Calculated properties

[PBE] ZrTiSi2, (010) film, ≈14-Å-thick layer, indices in the ordered crystal's lattice basis: lattice parameter a = 3.728 angstrom, length of lattice vector b = 5.183 angstrom, average nearest-neighbor distance = 2.523 angstrom, out-of-plane distance between the outermost atoms = 11.98 angstrom
[LDA] Nb2C, (10-10) film, about 8 Å thick, with titanium in place of the outermost niobium: theoretical band gap = 0.00 eV
[PBE] Al2CS [P3m1], (11-20) surface, 3.5 Å film: average nearest-neighbor distance = 1.965 angstrom, extent of the slab's atomic coordinates along the surface normal = 1.949 angstrom, smallest interatomic separation = 1.861 angstrom
[PBE+D3(BJ)] AlCl3 [#12], sheet, 4-layer: conduction-band effective mass = 1.20 m_e
[PBE+D4] Ga2PSb(11-20) [#160], 4.1 Å thick film: theoretical band gap = 1.44 eV
[PBE+D3(BJ)] Al4SeS3 [#156], Cl at the Se position (Cl_Se), substituted fraction x = 1/4: lattice parameter a = 3.564 angstrom, cell length c = 15.92 angstrom, mean distance between the dopant and its 3 nearest neighbours = 2.495 angstrom, ΔV_atom/V_atom = -1.164 %
[vdW-DF] rock-salt ZrN [Fm-3m]: average DOS within approximately ±0.2 eV of the Fermi level = 0.333 states/eV per atom, average electron speed at the Fermi level = 10.23 10⁵ m/s
[HSE06@PBE] Li2NbBiO6 [R-3]: theoretical band gap = 2.99 eV
[r2SCAN] cubic Laves phase YIr2, neutral Y monovacancy (V_Y), simulation box of 24 atoms: average DOS within approximately ±0.4 eV of the Fermi level = 0.736 states/eV per atom
[r2SCAN] Ni3In2Bi2 [C2/m]: average DOS within approximately ±0.2 eV of the Fermi level = 0.498 states/eV per atom
[r2SCAN] InGaTe2(11-20) [#166], 6.4 Å thick film: work function = 4.46 eV
[PBEsol+D3] Cd4STe2Se [#25]: theoretical band gap = 0.45 eV